Formula & Space group & System & Functional & Remark & ¹⁴N quadrupole coupling constant e²qQ/h [MHz] \\
\hline
wurtzite AlN & P63mc & Hf on Al's site next to O on N's site, charge +1, spin 1/2, about C1 symmetry, nucleus: N with 4 Al at 1.88 to 1.90 Å, 3.61 Å from the atom with the most spin & PBEsol on HSE06 geometries & the sign means little, as η is near 1 & -0.22 \\